Cu3Au-type Ni3Pt was studied in PBEsol, where its magnetization M equals 0.6 μB per atom. Experimentally, Ni3Pt (Pm-3m) has a saturation moment per atom of 0.38 μB (Cu3Au type (L1_2), ordered, annealed, ordered; extrapolated to 0 K).
CmPt2 in Fd-3m (+1% uniaxial strain along [111]) was studied in HSE06, where its magnetization M equals 2.4 μB per atom.
cubic NaAc2FeSe6 (sodium actinium iron selenide) in Fm-3m was studied in BEEF-vdW, where its magnetization M equals 0.3 μB per atom.
tetragonal CoAg6Al intermetallic in P4/mmm (at the lattice parameters of CoPt6Al) was studied in r2SCAN, where its magnetization M equals 0.0 μB per atom.